Calculated properties

Crystal	Space group	Case	Theory	Result
TiCrIr₆	No. 187	-	HSE06	V/N 14 Å³/atom
WOCl2	C2/m	-	r2SCAN+rVV10	V/N 19 Å³/atom
HfPdCuIn	F-43m	-	LDA	average DOS within approximately ±0.2 eV of the Fermi level 0.370 states/eV per atom; average band velocity magnitude at EF 5.143 10⁵ m/s
Zn₄TeSSe₂	No. 6	Pm order with 46% unlike pairs	PBEsol	total energy with respect to the Pm configuration with 62% unlike-atom pairs -4.177 meV/atom